When the gas-phase dissociative electron attachment e⁻ + RhCp(CO) → Rh(CO) + Cp⁻ is calculated with ωB97M-V//ωB97X-D3(BJ) (remark: not checked against measurements; unsure, as CCSD(T) disagrees; a ground state's spin is unsure), the thermochemical threshold at 0 K is 1.06 eV.
We ran r2SCAN meta-GGA on a Zn atom (neighbours O at 1.96, 1.97 and 2.08 Å; H at 1.65 Å; nearest metal Zn at 2.87 Å; 1.65 Å from the defect) at interstitial H (charge -1; as H on metal; nearest metals Zn at 1.7 Å, In at 2.0 Å, Zn at 2.4 Å, Zn at 3.1 Å and Ga at 3.3 Å) in amorphous In-Ga-Zn oxide (In:Ga:Zn = 1:1:4) (remark: such values missed their lab check; a learned potential made the glass; usually not the lowest form at this charge; the sign means little, as η is near 1) and found that its ⁶⁷Zn quadrupole coupling constant (C_Q) is 21.8 MHz and its ηQ is 0.88.